Simulation summary

electron-attachment-induced fragmentation of vapor-phase BCl(OH)2 into B(OH)2⁻ and neutral Cl by PBE0-D3(BJ)//ωB97X-D3(BJ) (remark: not checked against measurements) => 0 K thermochemical threshold energy 4.81 eV
a-InZnO (In:Zn = 1:3), O atom (neighbours Zn at 1.97 Å (which has 4 O), Zn at 1.99 Å (4 O), Zn at 2.01 Å (5 O), Zn at 2.02 Å (4 O)), defect-free, quenched sample 3, 1 eV broadening, energy scale calibrated to ZnO's measured peak by LAK with a full core hole on r²SCAN geometries (remark: not checked against measurements; a learned potential made the glass) => O K-edge XAS peak cross-section (1st of 4 peaks) 0.84 Mb, maximum cross-section σ_max of O K-edge absorption peak 2 of 4 0.95 Mb, photoabsorption cross-section σ at the 3rd of 4 O K-edge peaks 0.55 Mb, O K-edge XAS peak cross-section (peak 4 of 4) 0.38 Mb
aqueous [Cu(C3H2O4)(OH)]²⁻ ion, T-shaped, singlet, ligand bound by 2 carboxyl O; ligand, in any protonation state: malonate by B3LYP-D4/C-PCM with no outer waters => highest ν_harm 3809 cm-1
the reaction TaI3* → TaI2* + I* on Al-terminated Al3Ta(110) by RPBE//rev-vdW-DF2 (remark: this method puts whole depositions too far uphill) => ΔrE for separately adsorbed species -0.15 eV
H-covered Si0.5Ge0.5(100) surface (2×1, 1 H on each dimer atom), etch step (*Ge)(*Si)SiF2 + HF(g) → (*Ge)SiF3 + *SiH (HF breaking the Si-Si back bond; once the site has reacted with 1 HF), at the Si that starts bonded to F at 1.60, F at 1.61, Si at 2.35 and Ge at 2.39 Å, whose 2.35 Å bond breaks, 1.22 nm² cell by RPBE//r²SCAN+rVV10 (remark: not checked against measurements; one random arrangement of the alloy) => adsorption energy of the pre-reaction complex (negative if exothermic) 0.01 eV, energy of the product state with respect to the non-interacting reactants -0.81 eV
gas-phase formation of Pt(CH2CHCH2)(HCOO) and CH3CHCH2 from Pt(CH2CHCH2)2 and HCOOH by protonolysis by CCSD(T)//ωB97X-D3(BJ) (remark: the same calculation in ωB97M-V missed its lab check on transition metals' reaction enthalpies) => heat of reaction ΔH at 298 K -3.4 kJ mol⁻¹
IGZO (P2/m), F–F complex (F_O–F_i), Ga and Zn ordered in rows, charge +2, spin 1, on the O site with 2 Ga and 2 Zn at a mean 1.99 Å, about C1 symmetry, nucleus: F with 1 Ga at 1.89 Å and 2 Zn at 2.00 to 2.03 Å, part of the defect, 4.51 Å from the atom with the most spin by hybrid DFT (HSE06) (remark: the defect's images may have set the spin's place) => net unpaired spin inside the atomic Voronoi polyhedron 0.018 electrons, local p-channel spin population (PAW-sphere projection) 0.018 electrons
amorphous InGaZnO_x (In/Ga/Zn molar ratio 5/1/3), In atom (with a share of the trapped electrons; neighbours O at 2.09, 2.11 and 2.19 Å; nearest metal In at 2.81 Å; 3.85 Å from the defect) at interstitial H (charge -1; as a hydroxyl; nearest metals Zn at 2.4 Å, Ga at 2.5 Å, In at 2.6 Å, In at 2.7 Å and In at 2.8 Å) by r²SCAN ΔSCF (remark: not checked against measurements; a learned potential made the glass; metals trap two of the electrons, and in HSE06 such forms are almost never as stable as charge +1; without the cell's charged background, about 0.2 eV higher per unit of positive charge) => indium 3d core-level binding energy minus its mean value in the film without defects -0.37 eV